compound & space group & case & theory & remark & total spin magnetic moment of the cell [μ_B] & largest on-site spin moment [μ_B] \\
\hline
SnS2 & Fd-3m & substitutional aluminum impurity at the tin site, dopant: Al, 12.5% & PBEsol0 & doubtful & 0.498 & 0.050 \\